Compound & Space group & Case & Theory & Remark & Transmission of the wire grid at 365 nm [%] & Re(ñ) of the film at 365 nm & Film extinction coefficient at 365 nm \\
\hline
Li2AgSb & F-43m & gap: HSE06, wavelength: 365, period: 100, width: 30, height: 150 & an index that was given by hand & with an index that was given by hand & 58 & 4.01 & 2.48 \\